Simulation summary

Formula  Symmetry  Case  Functional  Remark  Electron effective mass m* [m_0]
strontium thioaluminate  I422, no. 97  -  r2SCAN  -  0.59
SrSnHf2O6  P4/mmm  -  rev-vdW-DF2  doubtful  0.88
hydrogen chloride  Pnma, no. 62  at p = 1.5 GPa  HSEsol  -  0.44
Bi2InGaC2O2  P3m1  on the lattice of Y2InGaC2O2  PBEsol  -  0.23